According to r2SCAN, H at an interstitial site in amorphous In-Ga-Zn oxide (In:Ga:Zn = 1:2:1 at. ratio) (charge +1, as a hydroxyl whose O is bonded to Ga at 1.90 Å, Ga at 1.95 Å, with the next O 2.51 Å from H) (remark: a learned potential made the glass; this method's wavenumbers just missed their lab check) has a harmonic O-H stretch wavenumber of 3727 cm-1, a O-H bond length of 0.967 Å and a Bader charge of H of 0.60 e. According to optB88-vdW//rev-vdW-DF2, the reaction HiPr-amd* → iPr-amd* + H* on Ni-terminated δ-Ni2Si(100) (axes b < a < c) (HiPr-amd: N,N'-diisopropylacetamidine, iPr-amd: N,N'-diisopropylacetamidinate) (remark: not checked against measurements) has a reaction energy (each species adsorbed separately) of 0.00 eV. At the HSE06 on r2SCAN geometries level, an O atom (bonded to 1 Ga and 2 Zn; to 1 Ga and 3 Zn without the defect; 2.88 Å from the defect) at an O vacancy (charge +2; the missing O was bonded to 1 Ga and 3 Zn; nearest metals Ga at 2.3 Å, Zn at 2.6 Å, Zn at 3.1 Å, Zn at 3.5 Å and Ga at 3.6 Å) in a-InGaZnO₄ at a low density of 5.53 g/cm³ (remark: such values missed their lab check; a learned potential made the glass) shows a quadrupole coupling C_Q of ¹⁷O of 4.04 MHz. At the scalar-relativistic r2SCAN level, a two-atom system of uncharged Ti and Hf in free space (lowest electronic state found, relative to the separate atoms) (remark: not checked against measurements) shows an interaction energy (0.3 Å apart) of 8902.0 eV, an interaction energy (0.35 Å apart) of 5925.5 eV, an interaction energy (0.4 Å apart) of 4040.1 eV, an interaction energy (0.45 Å apart) of 2807.0 eV, an interaction energy (0.5 Å apart) of 2000.1 eV and an interaction energy (0.6 Å apart) of 1086.2 eV.